## BeZn₂ in #139
DFT-PBEsol results
density of states N(E) averaged over approximately E_F ± 0.2 eV: 0.245 states/eV per atom
elastic stiffness c11: 141.6 GPa
elastic stiffness c12: 98.86 GPa
elastic stiffness c13: 70.18 GPa
elastic stiffness c33: 144.5 GPa
elastic stiffness c44: -5.81 GPa

## Ti4IrAu in P4/mmm
PET-OMat-S (machine-learned potential) results
bulk modulus B_0: 145 GPa

## 4H-CSi in #186, under 2.5 GPa
PBEsol+D3(BJ) results
calculated bandgap energy: 2.18 eV
measured: CSi (4H, P63mc) at ambient pressure: band gap = 3.26 eV (below 5 K)

## Co₂HfSi₂ in #139
AM05 results
density of states N(E) averaged over approximately E_F ± 0.2 eV: 0.511 states/eV per atom

## CsO₃RbSn₂ in #166, under biaxial strain of -0.8% in the (101̄0) plane
SCAN+rVV10 results
calculated bandgap energy: 1.22 eV

## Ni3Cu in P4/mmm
DFT-HSE06 results
average volume per atom: 11.1 Å3/atom

## MgZn4S3Te2 in I-4m2
DFT-PBEsol results
remark: without LO-TO splitting
highest phonon wavenumber at q = 0 (without LO–TO splitting): 336 cm-1

## LiAuO2 in C2/m
PBEsol+D3(BJ) results
average volume per atom: 10.7 Å3/atom

## CN₄Ta₃Ti₂ in #156
DFT (LDA) results
remark: doubtful
average volume per atom: 10.2 Å3/atom

## PbMgC2O6 in R-3
rMGGAC results
remark: doubtful
effective mass of electrons: 1.41 m0

## MgV2O6 in C2/m, -1.2% uniaxial strain along [100]
DFT-PBEsol results
remark: doubtful: a label or description may not fit the structure that was computed
d_max from Mg to its first coordination shell: 2.187 Å
average transverse strain: 0.042 %

## BLaN₂ in #166, under biaxial strain of -2.25% in the (101̄0) plane
M08-HX results
calculated minimum direct energy gap: 6.601 eV